When ScHf4N5 in I4/m is calculated with r²SCAN, the max. phonon frequency is 539 cm^-1, the average phonon wavenumber is 333 cm^-1, the T$_D$ derived from the average phonon frequency is 638 K, the largest gap in the phonon spectrum is 186 cm^-1, the zero-point vibrational energy is 61.9 meV per atom and the constant-volume specific heat capacity at 298 K is 0.236 kJ/(kg K). We ran r2SCAN+U on NiAlCrO$_4$ (nickel aluminum chromium oxide) in P4$_1$22 and found that its max. phonon frequency is 810 cm^-1, its highest Γ-point LO phonon wavenumber is 807 cm^-1, its average phonon wavenumber is 430 cm^-1, its T$_D$ derived from the average phonon frequency is 824 K, its largest gap in the phonon spectrum is 61 cm^-1 and its zero-point vibrational energy is 79.9 meV per atom. We ran r2SCAN+rVV10 on KScTeSe in R3m and found that its max. phonon frequency is 275 cm^-1, its highest Γ-point LO phonon wavenumber is 275 cm^-1, its average phonon wavenumber is 134 cm^-1, its T$_D$ derived from the average phonon frequency is 258 K, its largest gap in the phonon spectrum is 0 cm^-1 and its zero-point vibrational energy is 25.0 meV per atom. When BaVS$_3$ (barium vanadium sulfide) in Cc is calculated with r²SCAN, the max. phonon frequency is 484 cm^-1, the highest Γ-point LO phonon wavenumber is 484 cm^-1, the average phonon wavenumber is 201 cm^-1, the T$_D$ derived from the average phonon frequency is 386 K, the largest gap in the phonon spectrum is 63 cm^-1 and the zero-point vibrational energy is 37.4 meV per atom. We ran r2SCAN+U on LaFeIrO$_6$ (lanthanum iron iridium oxide) in P312 (remark: has imaginary modes; may be too low, without LO-TO splitting) and found that its max. phonon frequency is 728 cm^-1. When FeV$_2$Se$_4$ (iron vanadium selenide) in Cm is calculated with r²SCAN (remark: may be too low, without LO-TO splitting), the max. phonon frequency is 292 cm^-1. We ran r²SCAN on sibirskite (CaBO$_2$(OH)) and found that its max. phonon frequency is 2936 cm^-1, its average phonon wavenumber is 709 cm^-1, its T$_D$ derived from the average phonon frequency is 1360 K, its largest gap in the phonon spectrum is 1259 cm^-1, its zero-point vibrational energy is 131.8 meV per atom and its constant-volume specific heat capacity at 298 K is 0.846 kJ/(kg K). We ran r2SCAN+rVV10 on Ag$_2$SnCl$_6$ (silver tin chloride) in R$\bar{3}$ and found that its max. phonon frequency is 319 cm^-1, its highest Γ-point LO phonon wavenumber is 319 cm^-1, its average phonon wavenumber is 150 cm^-1, its T$_D$ derived from the average phonon frequency is 287 K, its largest gap in the phonon spectrum is 36 cm^-1 and its zero-point vibrational energy is 27.8 meV per atom. When clinopyroxene CaZnGe2O6 in C2/c is calculated with r²SCAN, the max. phonon frequency is 891 cm^-1, the highest Γ-point LO phonon wavenumber is 872 cm^-1, the average phonon wavenumber is 374 cm^-1, the T$_D$ derived from the average phonon frequency is 717 K, the largest gap in the phonon spectrum is 159 cm^-1 and the zero-point vibrational energy is 69.5 meV per atom. When Heusler Ni2MnSn in Fm-3m is calculated with r²SCAN, the max. phonon frequency is 237 cm^-1, the average phonon wavenumber is 156 cm^-1, the T$_D$ derived from the average phonon frequency is 299 K, the largest gap in the phonon spectrum is 0 cm^-1, the zero-point vibrational energy is 29.0 meV per atom and the constant-volume specific heat capacity at 298 K is 0.325 kJ/(kg K). When BiRuTe (bismuth ruthenium telluride) in P2$_1$/c is calculated with r²SCAN, the max. phonon frequency is 259 cm^-1, the highest Γ-point LO phonon wavenumber is 259 cm^-1, the average phonon wavenumber is 147 cm^-1, the T$_D$ derived from the average phonon frequency is 282 K, the largest gap in the phonon spectrum is 7 cm^-1 and the zero-point vibrational energy is 27.3 meV per atom. When Ba$_2$FeScO$_6$ (barium iron scandium oxide) in Fm$\bar{3}$m is calculated with r2SCAN+U, the max. phonon frequency is 672 cm^-1, the average phonon wavenumber is 304 cm^-1, the T$_D$ derived from the average phonon frequency is 584 K, the largest gap in the phonon spectrum is 91 cm^-1, the zero-point vibrational energy is 56.6 meV per atom and the constant-volume specific heat capacity at 298 K is 0.434 kJ/(kg K). When HfZrO$_4$ (hafnium zirconium oxide) in P2$_1$ is calculated with r²SCAN, the max. phonon frequency is 790 cm^-1, the highest Γ-point LO phonon wavenumber is 790 cm^-1, the average phonon wavenumber is 370 cm^-1, the T$_D$ derived from the average phonon frequency is 710 K, the largest gap in the phonon spectrum is 0 cm^-1 and the zero-point vibrational energy is 68.9 meV per atom. When NiGaS$_2$ (nickel gallium sulfide) in I2$_1$2$_1$2$_1$ is calculated with r²SCAN (remark: may be too low, without LO-TO splitting), the max. phonon frequency is 374 cm^-1. When BaSrMgSe$_3$ (barium strontium magnesium selenide) in Pnma is calculated with r2SCAN+rVV10, the max. phonon frequency is 332 cm^-1, the highest Γ-point LO phonon wavenumber is 332 cm^-1, the average phonon wavenumber is 137 cm^-1, the T$_D$ derived from the average phonon frequency is 263 K, the largest gap in the phonon spectrum is 90 cm^-1 and the zero-point vibrational energy is 25.5 meV per atom. When YSc$_3$(BO$_3$)$_4$ in P$\bar{1}$ is calculated with r²SCAN, the max. phonon frequency is 1382 cm^-1, the highest Γ-point LO phonon wavenumber is 1382 cm^-1, the average phonon wavenumber is 526 cm^-1, the T$_D$ derived from the average phonon frequency is 1010 K, the largest gap in the phonon spectrum is 256 cm^-1 and the zero-point vibrational energy is 97.9 meV per atom.